Computed values

hybrid DFT (HSE06) gives Hf₃Zr₂N₄ in #12 a theoretical energy band gap of 0.00 eV.
hybrid DFT (HSE06) predicts that Ce₄O₃Cl₄ in #25 has a theoretical energy band gap of 1.18 eV.
hybrid DFT (HSE06) predicts that CaMnTi(PO₄)₃ in #9 has a theoretical energy band gap of 2.67 eV.
hybrid DFT (HSE06) predicts that CaYAgSn in #216 has a theoretical energy band gap of 0.00 eV.
hybrid DFT (HSE06) predicts that LaBiO₂Te in #107 has a theoretical energy band gap of 1.39 eV.
hybrid DFT (HSE06) predicts that Li₂CaRhF₈ in #65 has a theoretical energy band gap of 2.33 eV.
hybrid DFT (HSE06) predicts that NaLi₂Ba₃H₉ in #164 has a theoretical energy band gap of 3.18 eV.
hybrid DFT (HSE06) gives Tl₃PaPu₂S₆ in #12 a theoretical energy band gap of 0.85 eV.